Ag substituting for Ga in GaAl₇N₈ (Cm) (ordered phase of the alloy) was studied in HSE, where its nearest-neighbour distance d_NN of Ag (neighbour: N), charge +1 equals 2.12 Å, its off-center displacement of Ag (charge state +1) equals 0.01 Å, its nearest-neighbour distance d_NN of Ag (neighbour: N), charge 0 equals 2.12 Å, its off-center displacement of Ag (charge state 0) equals 0.09 Å, its nearest-neighbour distance d_NN of Ag (neighbour: N), charge -1 equals 2.14 Å and its off-center displacement of Ag (charge state -1) equals 0.02 Å.